gaseous Zr(O)H2⁺, doublet, rearranged, cation of: dihydridooxozirconium / ωB97X-D3(BJ) / Hirshfeld spin population on each H atom 0.00